formula  case  functional  remark  result
isolated Ti⁰–Co⁰ atom pair  lowest-lying state found, classical elastic scattering, repulsive part of the interaction, vs. relative kinetic energy  scalar-relativistic LDA  not checked against measurements  momentum-transfer cross section (at 100 eV) 2.80 Å²; momentum-transfer cross section (at 300 eV) 1.78 Å²; momentum-transfer cross section (at 1000 eV) 0.991 Å²; momentum-transfer cross section (at 3000 eV) 0.507 Å²
isolated Cl⁰–Sn⁰ atom pair  lowest-lying state found, classical elastic scattering, repulsive part of the interaction, vs. relative kinetic energy  scalar-relativistic ωB97M-V  not checked against measurements  momentum-transfer cross section (at 100 eV) 4.34 Å²; momentum-transfer cross section (at 300 eV) 2.57 Å²; momentum-transfer cross section (at 1000 eV) 1.35 Å²; momentum-transfer cross section (at 3000 eV) 0.653 Å²
isolated Cl⁰–Ga⁰ atom pair  lowest-lying state found, classical elastic scattering, repulsive part of the interaction, vs. relative kinetic energy  scalar-relativistic r2SCAN  not checked against measurements  momentum-transfer cross section (at 100 eV) 3.34 Å²; momentum-transfer cross section (at 300 eV) 1.94 Å²; momentum-transfer cross section (at 1000 eV) 1.01 Å²; momentum-transfer cross section (at 3000 eV) 0.482 Å²
isolated Mn⁰–Rb⁰ atom pair  lowest-lying state found, classical elastic scattering, repulsive part of the interaction, vs. relative kinetic energy  scalar-relativistic PBE0  not checked against measurements  momentum-transfer cross section (at 100 eV) 3.92 Å²; momentum-transfer cross section (at 300 eV) 2.41 Å²; momentum-transfer cross section (at 1000 eV) 1.30 Å²; momentum-transfer cross section (at 3000 eV) 0.650 Å²
isolated Zn⁰–La⁰ atom pair  lowest-lying state found, classical elastic scattering, repulsive part of the interaction, vs. relative kinetic energy  scalar-relativistic ωB97M-V  not checked against measurements  momentum-transfer cross section (at 100 eV) 4.62 Å²; momentum-transfer cross section (at 300 eV) 2.88 Å²; momentum-transfer cross section (at 1000 eV) 1.63 Å²; momentum-transfer cross section (at 3000 eV) 0.863 Å²
isolated Mn⁰–Nb⁰ atom pair  lowest-lying state found, classical elastic scattering, repulsive part of the interaction, vs. relative kinetic energy  scalar-relativistic CCSD(T)  not checked against measurements; less sure, as one determinant describes the pair poorly  momentum-transfer cross section (at 100 eV) 3.49 Å²; momentum-transfer cross section (at 300 eV) 2.31 Å²; momentum-transfer cross section (at 1000 eV) 1.34 Å²; momentum-transfer cross section (at 3000 eV) 0.696 Å²
isolated Co⁰–Pt⁰ atom pair  lowest-lying state found, classical elastic scattering, repulsive part of the interaction, vs. relative kinetic energy  scalar-relativistic PBE0  not checked against measurements  momentum-transfer cross section (at 100 eV) 4.18 Å²; momentum-transfer cross section (at 300 eV) 2.73 Å²; momentum-transfer cross section (at 1000 eV) 1.59 Å²; momentum-transfer cross section (at 3000 eV) 0.896 Å²
an isolated pair of neutral W and Tl atoms  lowest electronic state found, classical scattering by the repulsive part of the potential, by centre-of-mass energy  scalar-relativistic Hartree-Fock  not checked against measurements  momentum-transfer cross section (at 100 eV) 6.05 Å²; momentum-transfer cross section (at 300 eV) 3.88 Å²; momentum-transfer cross section (at 1000 eV) 2.28 Å²; momentum-transfer cross section (at 3000 eV) 1.33 Å²
isolated Ru⁰–Ag⁰ atom pair  lowest-lying state found, classical elastic scattering, repulsive part of the interaction, vs. relative kinetic energy  scalar-relativistic CCSD(T)  not checked against measurements; less sure, as one determinant describes the pair poorly  momentum-transfer cross section (at 3000 eV) 1.01 Å²
isolated Be⁰–Bi⁰ atom pair  lowest-lying state found, classical elastic scattering, repulsive part of the interaction, vs. relative kinetic energy  scalar-relativistic Hartree-Fock  not checked against measurements  momentum-transfer cross section (at 100 eV) 2.85 Å²; momentum-transfer cross section (at 300 eV) 1.56 Å²; momentum-transfer cross section (at 1000 eV) 0.715 Å²; momentum-transfer cross section (at 3000 eV) 0.310 Å²
an isolated pair of neutral K and Ru atoms  lowest electronic state found, classical scattering by the repulsive part of the potential, by centre-of-mass energy  scalar-relativistic LDA  not checked against measurements  momentum-transfer cross section (at 100 eV) 3.80 Å²; momentum-transfer cross section (at 300 eV) 2.38 Å²; momentum-transfer cross section (at 1000 eV) 1.29 Å²; momentum-transfer cross section (at 3000 eV) 0.636 Å²
isolated neutral Cd–Cd atom pair  lowest-lying state found, classical elastic scattering, repulsive part of the interaction, vs. relative kinetic energy  scalar-relativistic ωB97M-V  not checked against measurements  momentum-transfer cross section (at 100 eV) 5.47 Å²; momentum-transfer cross section (at 300 eV) 3.51 Å²; momentum-transfer cross section (at 1000 eV) 1.95 Å²; momentum-transfer cross section (at 3000 eV) 1.07 Å²